## H interstitial in amorphous In-W-O (In:W = 14:1), Fermi level at the conduction band edge, relative to ½H₂
HSE06 (relaxed in HSE06) results
remark: a learned potential made the glass; not checked against measurements; single trapped electrons weren't searched, and may be lower in hybrids
sample-to-sample standard deviation of the lowest-energy-site formation energy, charge state +1: 0.18 eV
standard deviation across samples of the formation energy at the most stable site in charge state -1 (hydride only for charge -1): 0.17 eV